DFT results

With r2SCAN, we obtain for an ordered substitutional alloy with Cr occupying 1/16 of the Cu sites in Cu (Fm-3m) (neutral Cu15Cr cell of symmetry Im-3m, in tension along [110], other stresses relaxed) a strain energy at 8.8% tensile strain of 23.0 meV per atom and a strain energy at 10% tensile strain of 26.9 meV per atom.